DFT results

Within r2SCAN+rVV10, C15H16O5 (P-1) is found to have an avg. Bader charge (C) of 0.34 e, an avg. Bader charge (H) of 0.06 e and an avg. Bader charge (O) of -1.18 e. Within r2SCAN+rVV10, Ba2AsSe5 (Cm) is found to have an avg. Bader charge (Ba) of 1.47 e, an avg. Bader charge (As) of 0.41 e and an avg. Bader charge (Se) of -0.67 e.